With r²SCAN, we obtain for NiWO4 (space group P2/c) an average electron effective mass of 1.02 mₑ.